DFT results

Mo5Cu (P4/mmm) by r²SCAN => density of states within about 0.2 eV of the Fermi energy 0.816 states/eV per atom, Drude plasma energy ħω_p averaged over directions 4.982 eV, Drude ħω_p (ab-plane component) 4.728 eV, ħω_p,c 5.454 eV, orientationally averaged ρλ figure of merit 8.998 10⁻¹⁶ Ω m², product of resistivity and electron mean free path in the ab plane 10.19 10⁻¹⁶ Ω m²
AlMo (Cm, #8), lattice parameters set to VAl values by LDA => density of states within about 0.2 eV of the Fermi energy 0.687 states/eV per atom
Pd3V (Pm-3m, #221), uniaxially strained by +2.25% along [111], zero transverse strain by r2SCAN+SOC (remark: not the ground state) => density of states within about 0.2 eV of the Fermi energy 1.090 states/eV per atom, maximum local spin moment 1.649 μ_B, largest absolute orbital contribution to an atom's magnetic moment 0.025 μ_B
InGaPSb (R3m), on the lattice of InGaAsSb by HSE => density of states within about 0.2 eV of the Fermi energy 0.065 states/eV per atom
silver hexathiohypodiphosphate (Ag2PS3) (Imm2, #44), lattice parameters set to Ag2AsS3 values by optB88-vdW => density of states within about 0.2 eV of the Fermi energy 0.554 states/eV per atom
Pt5Ag2 (I4/mmm, #139), lattice parameters set to Ag2Ru5 values by GGA-PBEsol => density of states within about 0.2 eV of the Fermi energy 1.122 states/eV per atom
Au2Y3 (Cmmm, #65), lattice parameters set to Y3Cu2 values by LDA => density of states within about 0.2 eV of the Fermi energy 0.988 states/eV per atom
CoRhMnSi (F-43m, #216) by HISS => density of states within about 0.2 eV of the Fermi energy 0.249 states/eV per atom, spin polarisation near the Fermi level 28.42 %, G_Hill 87.80 GPa, modulus of elasticity (Hill average) 225.4 GPa, C11 261.3 GPa, C12 129.6 GPa
ScTiCo4Al2 (P4/mmm) by BLYP => density of states within about 0.2 eV of the Fermi energy 0.565 states/eV per atom, spin polarisation near the Fermi level 64.31 %, maximum local spin moment 0.307 μ_B
Ti2S (P63/mmc, #194) by HSE => density of states within about 0.2 eV of the Fermi energy 0.381 states/eV per atom
TlIrRuHf (F-43m, #216) by HSE => density of states within about 0.2 eV of the Fermi energy 0.083 states/eV per atom
MgPt2In (P4/mmm) by GGA-PBEsol => density of states within about 0.2 eV of the Fermi energy 0.256 states/eV per atom, G_Hill 62.79 GPa, modulus of elasticity (Hill average) 166.2 GPa, C11 217.7 GPa, C12 115.1 GPa, C13 132.3 GPa
WRuNi2 (P4/mmm) by HSE => density of states within about 0.2 eV of the Fermi energy 0.527 states/eV per atom, G_Hill 135.2 GPa, modulus of elasticity (Hill average) 351.7 GPa, ΔE (vs. I-4m2 phase) 19.54 meV/atom, Poisson's ratio νH in the Hill approximation 0.301, aggregate compressional wave velocity VP 5.924 km s⁻¹
zirconium disilicide (ZrSi2) (Cmmm, #65) by r2SCAN+rVV10 => density of states within about 0.2 eV of the Fermi energy 0.292 states/eV per atom, ΔE (vs. Cmcm phase) 102.9 meV/atom
AgAuIn2 (Fm-3m, #225), lattice parameters set to Mg2AuAg values by r²SCAN => density of states within about 0.2 eV of the Fermi energy 0.391 states/eV per atom, Drude plasma energy ħω_p averaged over directions 8.486 eV, orientationally averaged ρλ figure of merit 7.990 10⁻¹⁶ Ω m²
NbTi2B2 (P4/mbm, #127), lattice parameters set to Ti2VB2 values by GGA-PBEsol => density of states within about 0.2 eV of the Fermi energy 0.776 states/eV per atom
ordered Si1.5Ge0.5C (Imm2, #44) by GGA-PBEsol => density of states within about 0.2 eV of the Fermi energy 0.129 states/eV per atom
PtRu (P4/nmm, #129) by r²SCAN => density of states within about 0.2 eV of the Fermi energy 0.820 states/eV per atom, mean Fermi velocity ⟨vF⟩ 5.652 10⁵ m/s
CaMg3 (Fm-3m, #225), lattice parameters set to Mg3La values by rSCAN => density of states within about 0.2 eV of the Fermi energy 0.539 states/eV per atom, mean Fermi velocity ⟨vF⟩ 6.798 10⁵ m/s
Ni2LaCaSi4 (Amm2, #38), external pressure of 6 GPa by r²SCAN => density of states within about 0.2 eV of the Fermi energy 0.386 states/eV per atom
Ga2IrSc (Cmcm, #63), external pressure of 1.5 GPa by r2SCAN+SOC => density of states within about 0.2 eV of the Fermi energy 0.530 states/eV per atom
1T-MnSe2 (P-3m1), +2.25% biaxial strain in the (0001) plane, other dimensions held by HSE => density of states within about 0.2 eV of the Fermi energy 0.230 states/eV per atom, spin polarisation near the Fermi level 92.86 %, maximum local spin moment 3.856 μ_B; vs measured: unstrained MnSe2 (pyrite, Pa-3): ordered moment 5 μB (for Mn)
TaPt8 (I4/mmm) by WC => density of states within about 0.2 eV of the Fermi energy 0.874 states/eV per atom
ordered Zr0.5Ti0.5C (P4/mmm, #123) by HSE => density of states within about 0.2 eV of the Fermi energy 0.095 states/eV per atom